Simulation summary

When CaScHf2N4 (Imma) is calculated with PET-MAD-S 1.6 (machine-learned potential), the shear modulus (Hill average) is 159.3 GPa, the Young's modulus (Hill average) is 377.8 GPa, the Poisson's ratio (Hill average) is 0.185, the longitudinal speed of sound in a polycrystal is 6.963 km/s, the transverse speed of sound in a polycrystal is 4.327 km/s and the elastic Debye temperature is 617.8 K.
We ran PET-OMAD-S (machine-learned potential) on Ti5Ru4Rh (P4/mmm) and found that its shear modulus (Hill average) is 91.71 GPa, its Young's modulus (Hill average) is 239.1 GPa, its elastic constant C11 is 344.4 GPa, its elastic constant C12 is 136.3 GPa, its elastic constant C13 is 129.0 GPa and its elastic constant C33 is 348.9 GPa.
We ran MACE-MPA-0 (machine-learned potential) on Co4CuSe8 (F-43m) and found that its shear modulus (Hill average) is 24.97 GPa, its Young's modulus (Hill average) is 65.95 GPa, its elastic constant C11 is 90.83 GPa, its elastic constant C12 is 46.46 GPa, its elastic constant C44 is 27.02 GPa and its Poisson's ratio (Hill average) is 0.321.
We ran SevenNet-l3i5 (machine-learned potential) on Ba2Zn6In (P-3m1) and found that its shear modulus (Hill average) is 8.66 GPa, its Young's modulus (Hill average) is 24.05 GPa, its elastic constant C11 is 40.81 GPa, its elastic constant C12 is 32.77 GPa, its elastic constant C13 is 29.45 GPa and its elastic constant C33 is 60.65 GPa.
We ran PET-OMat-S (machine-learned potential) on chalcopyrite ZnGeP2 and found that its shear modulus (Hill average) is 50.26 GPa, its Young's modulus (Hill average) is 123.0 GPa, its elastic constant C11 is 120.1 GPa, its elastic constant C12 is 53.05 GPa, its elastic constant C13 is 50.39 GPa and its elastic constant C33 is 120.9 GPa.
We ran PET-OMAD-S (machine-learned potential) on RbScHgBr6 (P312) and found that its shear modulus (Hill average) is 3.40 GPa, its Young's modulus (Hill average) is 9.30 GPa, its elastic constant C11 is 25.08 GPa, its elastic constant C12 is 15.09 GPa, its elastic constant C13 is 10.48 GPa and its elastic constant C33 is 8.93 GPa.
We ran GFN1-xTB (tight binding) on Ga3Al3SbP2As3 (Cm) and found that its shear modulus (Hill average) is 28.48 GPa, its Young's modulus (Hill average) is 73.83 GPa, its highest zone-centre vibration of the computed cell is 374.8 cm⁻¹, its Poisson's ratio (Hill average) is 0.296, its Vickers hardness (empirical estimate) is 4.300 GPa and its longitudinal speed of sound in a polycrystal is 4.838 km/s.
We ran EAM (force field) on Ta5Mo (P4/mmm) and found that its shear modulus (Hill average) is 72.22 GPa, its Young's modulus (Hill average) is 193.4 GPa, its elastic constant C11 is 266.5 GPa, its elastic constant C12 is 165.1 GPa, its elastic constant C13 is 164.1 GPa and its elastic constant C33 is 279.4 GPa.
When AgCd2AlS4 (I-42m) is calculated with PET-OMat-S (machine-learned potential), the shear modulus (Hill average) is 18.09 GPa, the Young's modulus (Hill average) is 49.08 GPa, the elastic constant C11 is 72.21 GPa, the elastic constant C12 is 48.82 GPa, the elastic constant C13 is 50.21 GPa and the elastic constant C33 is 69.57 GPa.
When AuNi3Sn3 (Cm) is calculated with PET-OMat-S (machine-learned potential), the shear modulus (Hill average) is 36.28 GPa, the Young's modulus (Hill average) is 97.45 GPa, the Poisson's ratio (Hill average) is 0.343, the longitudinal speed of sound in a polycrystal is 3.938 km/s, the transverse speed of sound in a polycrystal is 1.925 km/s and the elastic Debye temperature is 247.2 K.
When TiIn2 (Cmmm) is calculated with MACE-MPA-0 (machine-learned potential), the shear modulus (Hill average) is 34.87 GPa, the Young's modulus (Hill average) is 91.25 GPa, the Poisson's ratio (Hill average) is 0.308, the longitudinal speed of sound in a polycrystal is 4.086 km/s, the transverse speed of sound in a polycrystal is 2.151 km/s and the elastic Debye temperature is 262.2 K.
When Mo12Rh3Pb (Fm-3) is calculated with MACE-MPA-0 (machine-learned potential), the shear modulus (Hill average) is 80.31 GPa, the Young's modulus (Hill average) is 216.1 GPa, the highest zone-centre vibration of the computed cell is 193.5 cm⁻¹, the energy of mixing from Mo3Rh and Mo3Pb in the Pm-3n structure is -7.349 meV/atom, the Poisson's ratio (Hill average) is 0.345 and the longitudinal speed of sound in a polycrystal is 5.602 km/s.
We ran PET-OMat-S+D3(BJ) (machine-learned potential) on TlCl2Br (Cm) and found that its shear modulus (Hill average) is 5.99 GPa, its Young's modulus (Hill average) is 15.48 GPa and its Poisson's ratio (Hill average) is 0.293.
We ran HSE06 on ScIn2Al2N5 (Cm) and found that its shear modulus (Hill average) is 73.37 GPa, its Young's modulus (Hill average) is 192.1 GPa, its Poisson's ratio (Hill average) is 0.309, its longitudinal speed of sound in a polycrystal is 7.220 km/s, its transverse speed of sound in a polycrystal is 3.796 km/s and its elastic Debye temperature is 537.5 K.
When Ni2B (Pnma) is calculated with PET-OMat-S (machine-learned potential), the shear modulus (Hill average) is 72.51 GPa, the Young's modulus (Hill average) is 198.5 GPa, the Poisson's ratio (Hill average) is 0.369, the longitudinal speed of sound in a polycrystal is 6.598 km/s, the transverse speed of sound in a polycrystal is 3.009 km/s and the elastic Debye temperature is 488.0 K.
We ran r2SCAN on CsKLi2Cd2O4 (Cm) and found that its shear modulus (Hill average) is 14.76 GPa, its Young's modulus (Hill average) is 40.35 GPa, its energy of mixing from CsLiCdO2 and KLiCdO2 in the C2/m structure is 11.91 meV/atom, its Poisson's ratio (Hill average) is 0.367, its longitudinal speed of sound in a polycrystal is 3.829 km/s and its transverse speed of sound in a polycrystal is 1.756 km/s.
We ran SevenNet-0 (machine-learned potential) on MgAuBiTe3 (P21/m) and found that its shear modulus (Hill average) is 11.17 GPa, its Young's modulus (Hill average) is 29.28 GPa, its Poisson's ratio (Hill average) is 0.311, its longitudinal speed of sound in a polycrystal is 2.358 km/s, its transverse speed of sound in a polycrystal is 1.236 km/s and its elastic Debye temperature is 131.3 K.
We ran HSE06 on Cd4HgSeTe4 (Imm2) and found that its shear modulus (Hill average) is 15.19 GPa, its Young's modulus (Hill average) is 40.58 GPa, its Poisson's ratio (Hill average) is 0.336, its longitudinal speed of sound in a polycrystal is 3.188 km/s, its transverse speed of sound in a polycrystal is 1.585 km/s and its elastic Debye temperature is 163.4 K.
We ran r2SCAN on MnMoP2 (P63/mmc) (remark: doubtful) and found that its shear modulus (Hill average) is 111.4 GPa, its Young's modulus (Hill average) is 267.9 GPa, its elastic constant C11 is 247.1 GPa, its elastic constant C12 is 57.84 GPa, its elastic constant C13 is 119.2 GPa and its elastic constant C33 is 292.0 GPa.
When RbCrSe2 (P-3m1) is calculated with SevenNet-0 (machine-learned potential), the shear modulus (Hill average) is 22.99 GPa, the Young's modulus (Hill average) is 58.51 GPa, the elastic constant C11 is 78.81 GPa, the elastic constant C12 is 32.13 GPa, the elastic constant C13 is 20.24 GPa and the elastic constant C33 is 83.05 GPa.
We ran PBEsol on InAl2NP2 (Imm2) and found that its shear modulus (Hill average) is 48.89 GPa, its Young's modulus (Hill average) is 126.1 GPa, its Poisson's ratio (Hill average) is 0.290, its longitudinal speed of sound in a polycrystal is 6.656 km/s, its transverse speed of sound in a polycrystal is 3.622 km/s and its elastic Debye temperature is 457.5 K.
When AgHg2GaSeS3 (Cm) is calculated with PBEsol, the shear modulus (Hill average) is 17.63 GPa, the Young's modulus (Hill average) is 48.27 GPa, the highest zone-centre vibration of the computed cell is 321.9 cm⁻¹, the energy of mixing from AgHg2GaSe4 and AgHg2GaS4 in the I-42m structure is 2.744 meV/atom, the Poisson's ratio (Hill average) is 0.369 and the longitudinal speed of sound in a polycrystal is 3.608 km/s.
When PtNi2Cu3Al6 (I4mm) is calculated with PET-OMat-S (machine-learned potential), the shear modulus (Hill average) is 42.36 GPa, the Young's modulus (Hill average) is 115.5 GPa, the elastic constant C11 is 227.3 GPa, the elastic constant C12 is 63.48 GPa, the elastic constant C13 is 128.0 GPa and the elastic constant C33 is 174.1 GPa.
We ran SevenNet-l3i5 (machine-learned potential) on Mn6AlGa2B6 (C2/m) and found that its shear modulus (Hill average) is 88.38 GPa, its Young's modulus (Hill average) is 236.3 GPa, its highest zone-centre vibration of the computed cell is 817.2 cm⁻¹, its energy of mixing from Mn2AlB2 and Mn2GaB2 in the Cmmm structure is 1.498 meV/atom, its Poisson's ratio (Hill average) is 0.337 and its longitudinal speed of sound in a polycrystal is 7.311 km/s.